DFT results

Ag2Nb3S6Te in Amm2, No. 38 / PBEsol / electronic density of states near the Fermi level (within about 0.4 eV): 0.384 states/eV per atom
Ta2WRu9 in P4/mmm, No. 123, +0.5% biaxial strain in the (001) plane / PBEsol / electronic density of states near the Fermi level (within about 0.4 eV): 1.019 states/eV per atom / strain energy: 1.082 meV/atom / avg. in-plane stress (+ = tension): 2.268 GPa
Pd7Ge2Si2 in P3m1, No. 156, on the lattice of Ni7Ge2Si2 / PBE / electronic density of states near the Fermi level (within about 0.4 eV): 0.327 states/eV per atom
Pt3NiSi4 in Pmc21, No. 26, +1.5% biaxial strain in the (001) plane / PBEsol / electronic density of states near the Fermi level (within about 0.4 eV): 0.301 states/eV per atom
orthorhombic RuB2 / PBE / electronic density of states near the Fermi level (within about 0.4 eV): 0.249 states/eV per atom / orientationally averaged unscreened plasma frequency: 3.549 eV / product of resistivity and electron mean free path, averaged over directions: 19.15 10⁻¹⁶ Ω m²
WSnSe4 in Pmn21, No. 31, at 1 GPa / PBEsol / electronic density of states near the Fermi level (within about 0.4 eV): 0.410 states/eV per atom
W3ReSe8 in P-6m2, No. 187, -1.6% uniaxial strain along [11-20] / PBE+D3(BJ) / electronic density of states near the Fermi level (within about 0.4 eV): 0.244 states/eV per atom / strain energy: 2.318 meV/atom / tension-positive uniaxial stress: -2.515 GPa
La2RhIn8 in P4/mmm, No. 123 / r²SCAN+rVV10 / electronic density of states near the Fermi level (within about 0.4 eV): 0.395 states/eV per atom
Fe6Co5Ni in Cmmm, -1% biaxial strain in the (001) plane / PBEsol / electronic density of states near the Fermi level (within about 0.4 eV): 0.946 states/eV per atom / spin polarization around the Fermi energy: -65.77 % / largest single-site spin moment (m_max): 2.693 Bohr magnetons / strain energy: 1.100 meV/atom / avg. in-plane stress (+ = tension): -1.544 GPa
Hf4Zr2CN5 in Cm, No. 8 / PBE / electronic density of states near the Fermi level (within about 0.4 eV): 0.275 states/eV per atom
LaIr3 in R-3m, No. 166 / PBEsol / electronic density of states near the Fermi level (within about 0.4 eV): 0.894 states/eV per atom
Li3FeN2 in Ibam, +2.4% uniaxial strain along [010] / PBEsol / electronic density of states near the Fermi level (within about 0.4 eV): 0.364 states/eV per atom / spin polarization around the Fermi energy: -34.47 % / largest single-site spin moment (m_max): 0.706 Bohr magnetons / strain energy: 3.089 meV/atom / tension-positive uniaxial stress: 5.487 GPa